Calculated properties

Q: What does PET-OMAD-S (machine-learned potential) give for MgRhZn (I4mm)?
A: The single-crystal elastic constant C44 is 71.86 GPa, the Poisson's ratio (Voigt–Reuss–Hill average) is 0.282, the polycrystalline longitudinal elastic wave velocity vl is 4.756 km s⁻¹, the transverse elastic wave velocity in the polycrystal is 2.619 km s⁻¹ and the elastic Debye temperature θD is 354.9 K.

Task: estimate the r2SCAN result for SrPdF6 (R-3).
Answer: E_f -2.54 eV/atom